| compound | space group | system | method | remark | result |
|---|---|---|---|---|---|
| SrGa5 | P6/mmm | (11-20) surface, 6.8 Å film | vdW-DF2 | - | mean density of states in a window of roughly ±0.2 eV centred on EF 0.360 states/eV per atom |
| Ta5W4Al | P4/mmm | (101)-oriented surface, slab thickness = 9.6 Å | GAM | - | mean density of states in a window of roughly ±0.2 eV centred on EF 0.744 states/eV per atom |
| YPd2Si2 | I4/mmm | (100)-oriented surface, slab thickness = 12.3 Å | r2SCAN+SOC | - | mean density of states in a window of roughly ±0.2 eV centred on EF 0.588 states/eV per atom |
| Mg3Pt2PdGa3 | P-62m | (10-10)-oriented surface, slab thickness = 18.1 Å | HSE06 hybrid DFT | doubtful | mean density of states in a window of roughly ±0.2 eV centred on EF 0.283 states/eV per atom |
| ordered YTe0.5S0.5 | R3m | - | BLYP | - | mean density of states in a window of roughly ±0.2 eV centred on EF 0.198 states/eV per atom; mean magnitude of the group velocity on the Fermi surface 3.025 10⁵ m/s |
| AgCuTl2Cl6 | I4/mmm | (100) surface, 10.3 Å film | GGA-PBEsol | - | mean density of states in a window of roughly ±0.2 eV centred on EF 0.210 states/eV per atom |
| Ti2Rh3 | - | (001) film, about 8 Å thick, with Ir for the outermost Rh | HISS | - | mean density of states in a window of roughly ±0.2 eV centred on EF 0.802 states/eV per atom |
| Mg8Au3Bi2 | Cmmm | (010) surface, 14.6 Å film | HSE06 hybrid DFT | - | mean density of states in a window of roughly ±0.2 eV centred on EF 0.303 states/eV per atom |
| LaRhCuZn | R3m | - | r2SCAN+SOC | - | mean density of states in a window of roughly ±0.2 eV centred on EF 0.478 states/eV per atom; mean magnitude of the group velocity on the Fermi surface 4.374 10⁵ m/s |
| IrCo | I41/amd | (001) surface, 3.7 Å film | r2SCAN meta-GGA | - | mean density of states in a window of roughly ±0.2 eV centred on EF 1.071 states/eV per atom; spin polarisation near the Fermi level 0.47 %; maximum local spin moment 2.023 Bohr magnetons |
| Ni4Zn | I4/m | - | optPBE-vdW | - | mean density of states in a window of roughly ±0.2 eV centred on EF 1.274 states/eV per atom; spin polarisation near the Fermi level -53.88 %; maximum local spin moment 0.303 Bohr magnetons |
| Sr2AgZn | P4/mmm | (110)-oriented surface, slab thickness = 8.2 Å | HSE06 hybrid DFT | doubtful | mean density of states in a window of roughly ±0.2 eV centred on EF 0.637 states/eV per atom |
| ScZrSe | P4/nmm | - | GGA-PBEsol | - | mean density of states in a window of roughly ±0.2 eV centred on EF 0.850 states/eV per atom; G_VRH 45.16 GPa; polycrystalline Young's modulus (Hill) 115.8 GPa; c11 131.7 GPa; c12 80.94 GPa; c13 50.03 GPa |
| elemental manganese | P63/mmc | (0001)-oriented surface, slab thickness = 4.0 Å | vdW-DF3-opt1 | - | mean density of states in a window of roughly ±0.2 eV centred on EF 1.324 states/eV per atom |
| VCu2 | P6/mmm | (10-10)-oriented surface, slab thickness = 17.9 Å | rev-vdW-DF2 | - | mean density of states in a window of roughly ±0.2 eV centred on EF 0.740 states/eV per atom |
| BaSr4Ca8 | C2/m | (001)-oriented surface, slab thickness = 16.4 Å | HSE06 hybrid DFT | - | mean density of states in a window of roughly ±0.2 eV centred on EF 0.983 states/eV per atom |
| Sc2ZnAl2 | P4/mbm | (100) surface, 9.8 Å film | SG4 | - | mean density of states in a window of roughly ±0.2 eV centred on EF 0.900 states/eV per atom |
| Ir3Zn2 | R-3m | (10-11)-oriented surface, slab thickness = 9.4 Å | HSE06 hybrid DFT | - | mean density of states in a window of roughly ±0.2 eV centred on EF 0.439 states/eV per atom |
| HfTi2C | Cmmm | (100)-oriented surface, slab thickness = 9.2 Å | BLYP | - | mean density of states in a window of roughly ±0.2 eV centred on EF 1.074 states/eV per atom |
| Pt3Sn4 | C2/m | - | HSE06 hybrid DFT | - | mean density of states in a window of roughly ±0.2 eV centred on EF 0.252 states/eV per atom |
| Ti4CoGe3 | I4/mcm | (101)-oriented surface, slab thickness = 4.4 Å | r2SCAN+rVV10 | - | mean density of states in a window of roughly ±0.2 eV centred on EF 0.841 states/eV per atom |
| YNi4ZnSn2 | R-3m | (11-20)-oriented surface, slab thickness = 6.3 Å | HSE06 hybrid DFT | doubtful | mean density of states in a window of roughly ±0.2 eV centred on EF 0.420 states/eV per atom |
| TlSe-type InGaSe2 | I4/mcm | (100) surface, 8.1 Å film | DFT-LDA | - | mean density of states in a window of roughly ±0.2 eV centred on EF 0.191 states/eV per atom |
| PtNi4Cu4 | I4/mmm | - | HSE03 | - | mean density of states in a window of roughly ±0.2 eV centred on EF 0.468 states/eV per atom |